DFT results

crystal	space group	method	result
InGa2Br8	C2/m, #12	r2SCAN+rVV10 shifted to the HSE06 gap	n (E ∥ b, λ = 589 nm) 1.94; RI at 589 nm (vibration direction 17° from a) 1.97; index of refraction at 589 nm for light polarized 22° from the c-axis 2.14
CsK2CeBr8	P2/m, #10	r2SCAN+rVV10	luminous transmittance of a 10 nm thick film 85 %; width of the photon-energy range with hyperbolic dispersion 1.28 eV; mean interband ε″ (800–2500 nm) 0.04
KNa2Bi	Fm-3m	r2SCAN+rVV10	E_hull 0.0 meV/atom; cohesive energy 1.96 eV per atom; mass per unit volume 4.10 g/cm3; SOC-corrected formation energy -0.512 eV per atom
LiY3S4	Pm-3m, #221	r²SCAN	NN Li–S separation 2.74 Å; NN Y–S separation 2.74 Å
Na3CoSn3S8	R-3m	r²SCAN	E(VB) − E(VB−1) in the spin channel of the valence-band maximum 0.01 eV
RaBeSiO4	Cm, #8	r²SCAN	ΔE_f -3.1 eV per atom
KThCu2P2	P-3m1	r²SCAN	reflectivity at 450 nm 34 %; reflectivity at 550 nm 33 %; reflectivity at 633 nm 34 %; reflectivity at 650 nm 38 %
inverse perovskite Yb3PbO	-	HSE	calculated band gap with SOC 0.08 eV